Calculations on Al3CuY3Si2 [P-62m] with PBEsol yield a resistivity ρ at 300 K of 36 μΩ cm.
Calculations on Ta2Ti3C4 [P-3m1] with r2SCAN yield a resistivity ρ at 300 K of 18 μΩ cm.
Calculations on Zr3GaN2 [P6_3/mmc] with PBEsol yield a resistivity ρ at 300 K of 69 μΩ cm.
With r2SCAN, we obtain for VNbC [P3m1] a resistivity ρ at 300 K of 29 μΩ cm.
With r2SCAN, we obtain for ordered Zr0.5Ti0.5Te2 [P2/m] (remark: relaxed again to a volume 10% larger than its try's) a resistivity ρ at 300 K of 154 μΩ cm.
With PBEsol, we obtain for Pd7ZnP2 [I4/mmm] a resistivity ρ at 300 K of 15 μΩ cm.
Calculations on IrNiTh2 [P2_1/m] with PBEsol yield a resistivity ρ at 300 K of 17 μΩ cm.
Calculations on Pt8Ho2B [Amm2] with r2SCAN yield a resistivity ρ at 300 K of 32 μΩ cm.
With r2SCAN, we obtain for La3B2N4 [Immm] a resistivity ρ at 300 K of 32 μΩ cm.
With PBEsol, we obtain for L12 Ni3Ge [Pm-3m] a resistivity ρ at 300 K of 36 μΩ cm.
With r2SCAN, we obtain for Y4P3Se [I4/mmm] a resistivity ρ at 300 K of 16 μΩ cm.
Calculations on BiNbTi2 [P4/mmm] with PBEsol yield a resistivity ρ at 300 K of 29 μΩ cm.